Computed values

| formula | system | theory | remark | Hf 4f7/2 binding energy shift relative to the substrate peak [eV] | initial-state term of ΔEB(Hf 4f7/2) relative to the substrate line [eV] | final-state contribution to the Hf 4f7/2 core-level shift relative to the substrate peak [eV] |
|---|---|---|---|---|---|---|
| OH-terminated m-HfO2(001) (7.6 bridging OH nm⁻²) | surface Hf atom (bonded to 6 O, and to N of the adsorbate; 1.0 Å below the adsorbate-free surface's top heavy atom) beside reacted HfCp(NMe2)3 (turned into C11H24HfN3 (with H from the slab, on Hf and O)), coverage 0.95 per nm² | r2SCAN ΔSCF on r2SCAN+rVV10 geometries | its lab check passed, but had no case like this; other products may be lower; less sure for a transition metal in a compound | 0.20 | 0.20 | 0.00 |